First-principles data

compound  space group  theory  result
orthorhombic C2Cl4N3As  #63  rVV10  heat of formation -0.06 eV atom⁻¹
tetragonal HfTiRhAu3  #99  DFT (LDA)  theoretical VBM–CBM gap 0.00 eV